Computed values

monoclinic HfO2 in P21/c, N on O's site, on the O site with 3 Hf neighbours at a mean 2.08 Å, net spin 1 μB at charge +2 and 0 μB at charge +1, in a metastable form at charge +2 by DFT (r2SCAN) (remark: one charge is never the lowest (negative U); the host also self-traps holes; such energies were too low in their lab check) => vertical photoionization energy for hole emission from charge state +2 2.13 eV